Computed values

HSE06+SOC run on NbMo₂Se₆, neutral point defect Va_Se (next to 1 Mo and 2 Nb) in a sheet, calculated in a cell of 27 atoms (remark: doubtful) finished: ionization potential = 5.73 eV